Calculated properties

r2SCAN on HSE06 geometries gives the Zr-vacancy pair (Zr_{Al}–V_{N}) in wurtzite AlN (P6_3mc) (charge +1, spin 1/2, about Cs symmetry, nucleus: Al with 3 N at 1.86 to 1.90 Å, 2.91 Å from the atom with the most spin) an aluminum-27 nuclear quadrupole coupling eQV_zz/h of 10.9 MHz and a ∫(ρ↑ − ρ↓) dV over the atom's Voronoi cell of 0.153 electrons. HSE06 on r2SCAN geometries predicts that an O atom (neighbours Zn at 1.89 Å (which has 3 O), Zn at 1.95 Å (4 O), Zn at 1.98 Å (4 O), Zn at 2.03 Å (4 O); 3.03 Å from the defect) at an O vacancy with one H 2.6 Å away (charge +1; as H on metal; the missing O was bonded to 1 In and 3 Zn; the metals nearest to the vacant site are Zn at 2.4 Å, Zn at 2.6 Å, Zn at 2.7 Å, In at 2.9 Å and Zn at 3.1 Å) in amorphous In-Zn-O with In:Zn = 1:5 (remark: such values missed their lab check; a learned potential made the glass; includes a lasting rearrangement of the glass) has a nuclear quadrupole coupling constant C_Q of ¹⁷O of 3.50 MHz and an EFG tensor asymmetry of 0.63. r2SCAN+rVV10//rev-vdW-DF2 predicts that the reaction C2H6* → C2H5* + H* on Si-terminated HfSi(210) (axes b < c < a) (remark: the same calculation in rev-vdW-DF2 missed its lab check) has an energy barrier for the surface reaction from the adsorbed initial state of 1.16 eV and an Ea,app (from the gas-phase reactant) of 0.67 eV. B3LYP-D4/C-PCM with no outer waters gives aqueous [CrF3(H2O)2]⁻ (square pyramidal, quintet) an O–H bond length for the most positively charged H of 0.971 Å, a zero point energy EZP of 135.4 kJ/mol and a coordination number of Cr of 5.